DFT results

## ZnInGaO4 (R3m, rhombohedral), N interstitial (N_{i})
r2SCAN with HSE06 band edges results
remark: further charges may be stable
number of unpaired electrons per defect of charge +3: 0.00
number of unpaired electrons per defect of charge +1: 2
number of unpaired electrons per defect of charge 0: 1

## Ba2Cu2Cd2S5 (C2/m, monoclinic), Cu-site vacancy (VCu)
r2SCAN with HSE06 band edges results
remark: further charges may be stable
number of unpaired electrons per defect of charge 0: 1
number of unpaired electrons per defect of charge -1: 0.00

## L-Mg2NF, Mg-site vacancy (VMg)
r2SCAN with HSE06 band edges results
number of unpaired electrons per defect of charge -1: 1
number of unpaired electrons per defect of charge -2: 0.00

## SrCuScSe3 (P21/m, monoclinic), Ni at the Sc position (NiSc)
r2SCAN with HSE06 band edges results
remark: further charges may be stable
number of unpaired electrons per defect of charge -1: 2

## Ag2PSe3 (P212121, orthorhombic), I at the Se position (ISe), 4a (0.21, 0.88, 0.74)
r2SCAN with HSE06 band edges results
number of unpaired electrons per defect of charge +1: 0.00
number of unpaired electrons per defect of charge 0: 1
number of unpaired electrons per defect of charge -1: 0.00

## perovskite KMgF3, S at the F position (SF)
r2SCAN with HSE06 band edges results
remark: further charges may be stable
number of unpaired electrons per defect of charge +3: 0.00
number of unpaired electrons per defect of charge +2: 1
number of unpaired electrons per defect of charge +1: 2
number of unpaired electrons per defect of charge 0: 1
number of unpaired electrons per defect of charge -1: 0.00

## Sc3InS6 (R3, rhombohedral), Cr at the Sc position (CrSc), 3a (0, 0, 0.2)
r2SCAN with HSE06 band edges results
number of unpaired electrons per defect of charge +2: 1
number of unpaired electrons per defect of charge +1: 2
number of unpaired electrons per defect of charge 0: 3
number of unpaired electrons per defect of charge -1: 4

## BaPr2Sc2O7 (P42/mnm, tetragonal), Ba-site vacancy (VBa)
r2SCAN with HSE06 band edges results
remark: further charges may be stable
number of unpaired electrons per defect of charge -1: 1
number of unpaired electrons per defect of charge -2: 0.00

## Sr3In2P4 (Pnnm, orthorhombic), Sn at the In position (SnIn)
r2SCAN+rVV10 with HSE06 band edges results
remark: further charges may be stable
number of unpaired electrons per defect of charge +1: 0.00
number of unpaired electrons per defect of charge 0: 1

## Ag2CdSiTeSe3 (Cm, monoclinic), Al at the Si position (AlSi)
r2SCAN+rVV10 with HSE06 band edges results
number of unpaired electrons per defect of charge 0: 1
number of unpaired electrons per defect of charge -1: 0.00

## Ga5As3S3 (Pmm2, orthorhombic), Mg at the Ga position (MgGa), 2g site at (0, 0.35, 0.03)
r2SCAN with HSE06 band edges results
remark: further charges may be stable
number of unpaired electrons per defect of charge 0: 1
number of unpaired electrons per defect of charge -1: 0.00

## RbDyS2 (R-3m, rhombohedral), P at the S position (PS)
r2SCAN+rVV10 with HSE06 band edges results
number of unpaired electrons per defect of charge +3: 0.00
number of unpaired electrons per defect of charge +2: 1
number of unpaired electrons per defect of charge 0: 1
number of unpaired electrons per defect of charge -1: 0.00

## BaMgO2 (Cmcm, orthorhombic), Ba-site vacancy (VBa)
r2SCAN with HSE06 band edges results
remark: further charges may be stable
number of unpaired electrons per defect of charge 0: 0.00
number of unpaired electrons per defect of charge -1: 1
number of unpaired electrons per defect of charge -2: 0.00

## Zn5Se4S (R3m, rhombohedral), Zn-site vacancy (VZn), 3a (0, 0, 0.2)
r2SCAN with HSE06 band edges results
remark: further charges may be stable
number of unpaired electrons per defect of charge +2: 0.00
number of unpaired electrons per defect of charge -1: 1
number of unpaired electrons per defect of charge -2: 0.00

## AlN, Zn at the Al position (ZnAl)
r2SCAN with HSE06 band edges results
remark: further charges may be stable
number of unpaired electrons per defect of charge 0: 1
number of unpaired electrons per defect of charge -1: 0.00

## cubic Sc2O3 (Ia-3), Cl on O's site
r2SCAN with HSE06 band edges results
number of unpaired electrons per defect of charge +1: 0.00
number of unpaired electrons per defect of charge 0: 1
number of unpaired electrons per defect of charge -1: 0.00

## SrSi7P10 (P1, triclinic), Co at the Sr position (CoSr)
r2SCAN with HSE06 band edges results
number of unpaired electrons per defect of charge +2: 1
number of unpaired electrons per defect of charge +1: 2
number of unpaired electrons per defect of charge 0: 1
number of unpaired electrons per defect of charge -1: 2

## SrGa2O4 (P21/c, monoclinic), Ga on the Sr site (GaSr), site multiplicity 4, Wyckoff letter e, coordinates 0.46 0.74 0.15
r2SCAN with HSE06 band edges results
number of unpaired electrons per defect of charge +1: 0.00
number of unpaired electrons per defect of charge 0: 1
number of unpaired electrons per defect of charge -1: 0.00

## K2Mg2AsP (P4mm), Co on Mg's site
r2SCAN+rVV10 with HSE06 band edges results
number of unpaired electrons per defect of charge 0: 3
number of unpaired electrons per defect of charge -1: 2

## Zn2GeSiN4 (I-4, tetragonal), Si-site vacancy (VSi)
r2SCAN with HSE06 band edges results
remark: further charges may be stable
number of unpaired electrons per defect of charge +4: 0.00
number of unpaired electrons per defect of charge +3: 1
number of unpaired electrons per defect of charge +2: 0.00
number of unpaired electrons per defect of charge +1: 1
number of unpaired electrons per defect of charge 0: 0.00
number of unpaired electrons per defect of charge -2: 2

## BaSiF6 (R-3m, rhombohedral), interstitial F (F_{i})
r2SCAN with HSE06 band edges results
number of unpaired electrons per defect of charge +1: 0.00
number of unpaired electrons per defect of charge 0: 1
number of unpaired electrons per defect of charge -1: 0.00

## rock-salt ScN (Fm-3m), Si on N's site
r2SCAN with HSE06 band edges results
remark: further charges may be stable
number of unpaired electrons per defect of charge +1: 2
number of unpaired electrons per defect of charge 0: 1
number of unpaired electrons per defect of charge -1: 0.00

## Ca(OH)Cl (P63mc), interstitial O
r2SCAN with HSE06 band edges results
number of unpaired electrons per defect of charge +1: 1
number of unpaired electrons per defect of charge 0: 0.00
number of unpaired electrons per defect of charge -1: 1
number of unpaired electrons per defect of charge -2: 0.00

## CaO, S at the O position (SO)
r2SCAN with HSE06 band edges results
number of unpaired electrons per defect of charge +1: 1
number of unpaired electrons per defect of charge 0: 0.00